compound	case	method	remark	ionization potential [eV]
BiSb₃Se₂Te₄	2D form, +1% uniaxial strain along a shortest lattice vector, other dimensions held	PBEsol	-	5.1
In₆Se₅S	2D form	HSE06@PBE	doubtful	6.5
MnBiSbTe₄	2D form	r²SCAN+rVV10	-	4.8
gallium monotelluride	2D form	rSCAN	-	5.5
ScTeCl	2D form, +2.4% uniaxial strain in its plane, at right angles to a shortest lattice vector	HSE06	-	7.5
W3S4Se2	sheet	HSE06	doubtful	5.7
GeBrI	2D form, +1% biaxial strain in its plane	HSE06@PBE	doubtful	6.8
BiSbTe₂Se	2D form	HSE06	doubtful	5.9
Sn₃SSe₅	2D form, +2% biaxial strain in its plane	RPBE	doubtful	6.1
GeBi2Te4	sheet, -0.5% uniaxial strain in its plane, at right angles to a shortest lattice vector	PBE	doubtful	4.6
AgGaBr₄	2D form	revTPSS	-	6.3
WSSe	2D form	revPBE	doubtful	5.0
W₂MoS₄Se₂	2D form, +3% biaxial strain in its plane	r2SCAN	doubtful	5.9
MgSn2O3	sheet, +4% uniaxial strain along a shortest lattice vector	r2SCAN	-	5.1
Ga₃Se₂S	2D form, +3% biaxial strain in its plane	HSE06@PBE	-	6.3
ordered W₀.₅Mo₀.₅S₂	2D form, +2% uniaxial strain in its plane, at right angles to a shortest lattice vector, other dimensions held	MS2	-	5.9
GeBiSbTe4	sheet, +1.5% uniaxial strain along a shortest lattice vector	HSE06@PBE	doubtful	4.7
GeSnI4	sheet, +1.5% biaxial strain in its plane	HSE06+D3(BJ)	-	6.4
AgCrP₂Se₆	2D form	HSE06	-	6.1
As₂SeS₂	2D form, -1% biaxial strain in its plane	PBE	-	5.7
MoSeTe	sheet, +2.4% biaxial strain in its plane	PBEsol	doubtful	5.6
Zr₃S₅Se	2D form	optB88-vdW	doubtful	6.3
SrBiSe₂F	2D form, on the lattice of SrBiS2F	PBEsol	-	5.1
ZrTiS₂Se₂	2D form, +2% uniaxial strain along a shortest lattice vector	PBE	-	5.5